With r2SCAN on r2SCAN+rVV10 geometries, we obtain for a Sb atom (in C8H23OSb2Si2; bonded to 2 Si and Sb) of the adsorbed product of the step O-Sb(OEt)2* + Sb(SiMe3)3 → O-Sb(OEt)(Sb(SiMe3)2)* + SiMe3(OEt) (earlier: Sb(OEt)3 binds at O-H and loses OEt as EtOH) on OH-terminated α-cristobalite SiO$_2$(101) bearing 4.9 single Si–OH groups per square nanometer (0.61 nm⁻² coverage) (remark: the product may have lower forms) a ground-state q$_{Bader}$(Sb) of -0.35 e.
Calculations on outward diffusion of H at the stepped Ru(10-15) surface (the most weakly bound atom of an adsorbed layer of 9.9 H atoms/nm² (10 per cell), with the others left on the surface, from its most stable site up to 2.15 Å deep to that on the surface, no tunneling) with r2SCAN+rVV10 + harmonic transition-state theory on rescaled rev-vdW-DF2 geometries and vibrations (remark: not checked against measurements) yield a base-10 logarithm of the rate constant in s⁻¹ at 200 °C of 8.6, a base-10 logarithm of the rate constant in s⁻¹ at 300 °C of 9.4 and a base-10 logarithm of the rate constant in s⁻¹ at 400 °C of 9.9.
With r2SCAN with half a core hole, we obtain for an O atom (of a hydroxyl; neighbours Ga at 2.00 Å (which has 5 O), In at 2.23 Å (6 O), Ga at 2.26 Å (6 O); H at 0.981 Å; 0.98 Å from the defect) at interstitial H (charge +1; as a hydroxyl; nearest metals Ga at 2.4 Å, Ga at 2.6 Å, Ga at 2.7 Å, In at 2.8 Å and In at 2.9 Å) in amorphous In-Ga-O with In:Ga = 1:5 (smeared by 1 eV, energy axis anchored to the peak position measured for ZnO) (remark: such values missed their lab check; a learned potential made the glass) a rising-edge energy at 0.25 Mb in the O K-edge absorption spectrum of 533.85 eV, a normalized first moment of the O K-edge XAS spectrum over 528–548 eV of 540.30 eV, a photon energy of the 1st of 2 absorption maxima at the oxygen K edge of 536.3 eV and an O K-edge XAS peak position (peak 2 of 2) of 539.6 eV.
Calculations on the gas-phase proton-transfer reaction Rh(NH$_2$)$_3$F$_3$ + NH$_3$ → Rh(NH$_2$)$_4$F$_2$ + HF with r2SCAN-D4 on a saddle from the learned potential OrbMol-v2 (remark: not checked against measurements; DFT didn't confirm this saddle; spin-contaminated) yield a relative electronic energy of the doublet TS (separated reactants = 0) of 67.4 kJ/mol.
Calculations on C on O's site with added H near the interface of amorphous Al2O3 on amorphous InGaZnO4 (6.3 Å into the amorphous InGaZnO4 from interface 2) with DFT-r2SCAN (remark: one site in one model; a metastable level in HSE06; the glass itself may hold the carrier; includes a wider rearrangement of the stack; its depth differs with its charge; the same calculation in HSE06 missed its lab check) yield an E$_t$ − E$_v$ (+3/+2), a-InGaZnO$_4$ of 0.92 eV and an E$_t$ − E$_v$ (+2/+1), a-InGaZnO$_4$ of 1.06 eV.
With DFT-r2SCAN, we obtain for a defect pair of Ge incorporated on the Al sublattice and Hf incorporated on the Al sublattice in corundum (alumina) (charge 0, atom: O with 2 Al at 1.78 to 1.79 Å and 1 Hf at 2.04 Å, 2.0 Å from the defect) an O Bader charge q (ground state) of -1.53 e and a change in O Bader charge relative to the perfect crystal of 0.15 e.
With HSE06 on r2SCAN geometries, we obtain for cubic BN (F-43m) with Si at 1.56% of the N positions and a dopant density of 1.3 × 10²¹ /cm³ (periodically repeated neutral impurity with 3m point symmetry, at the pure host's r2SCAN lattice constants, SOC not included) (remark: not checked against measurements) a calculated E$_C$ − E$_V$ of the undoped host of 5.786 eV.
Calculations on a Zn atom (bonded to 4 O; 3.35 Å from the defect) (the lower in shift of 2 such) at an O vacancy (charge 0; the missing O was bonded to 2 In and 2 Zn; nearest metals In at 1.7 Å, Zn at 1.9 Å, Zn at 2.1 Å, In at 2.9 Å and Zn at 3.2 Å) in amorphous In-Zn-O with In:Zn = 1:5 with DFT-r2SCAN (remark: not checked against measurements; a learned potential made the glass; it may ionize in a larger cell; with the core hole its sign may differ) yield a Zn 1s binding energy shift in the initial-state approximation, relative to the Zn mean in the pristine film of -0.23 eV and a change in the atom's initial-state Zn 1s binding energy on introducing the defect of -0.12 eV.